{"formula": "CuAu-I Ga0.5Al0.5As", "xc": "DFT (PBE)", "lowest optical phonon frequency at Γ (imaginary shown as negative) [cm-1]": 87.25}
{"formula": "HfZrS4", "sg": "Cmmm", "xc": "DFT (PBEsol)", "cell volume per atom [Å³/atom]": 22.3}
{"formula": "hexagonal NbScSe4", "sg": "P-6m2", "case": "(0001)-plane biaxial strain: +2.4%, cell clamped out of plane", "xc": "optB86b-vdW", "density of electronic states g(E) within roughly 0.2 eV on either side of the Fermi level [states/eV per atom]": 1.148}
{"formula": "orthorhombic Ni4Ca4Ge3", "sg": "Cmcm", "xc": "DFT (PBE)", "maximum atom-resolved spin moment [μB]": 0.000}
{"formula": "ZrHf3Se4Te4", "case": "sheet", "xc": "DFT (PBEsol)", "workfunction [eV]": 4.86}
{"formula": "tetragonal NbTiHfN3", "sg": "I4mm", "case": "uniaxial strain ε = -0.5% along [110]", "xc": "DFT (PBE)", "density of electronic states g(E) within roughly 0.2 eV on either side of the Fermi level [states/eV per atom]": 0.380}
{"formula": "Ta2MoN3", "sg": "P3", "xc": "MACE-MPA-0 (machine-learned potential)", "ΔEf [eV atom⁻¹]": -0.79}
{"formula": "tetragonal ZrAl2BaO6", "sg": "P4/mmm", "xc": "DFT (PBEsol)", "calculated lowest direct band-gap energy E_dir [eV]": 2.044}